clean RuAl(110) surface, surface Ru atom (bonded to 6 Al and 4 Ru, and to 2 Si of the adsorbate; 0.1 Å above the adsorbate-free surface's top heavy atom) beside reacted Si2Cl6 (split into Cl3Si2 (on Ru) and 3 × Cl (on Al and Ru)), θ = 1.00 nm⁻² by r2SCAN+rVV10 (remark: other products may be lower) → min. Ru-Al bond distance 2.56 Å, maximum Ru–Al bond length 2.71 Å, Ru-Ru bond length (min) 3.01 Å, longest Ru–Ru bond length 3.08 Å, shortest Ru–Si bond length to the adsorbate 2.22 Å, length of the longest ruthenium–silicon bond to the adsorbed species 2.32 Å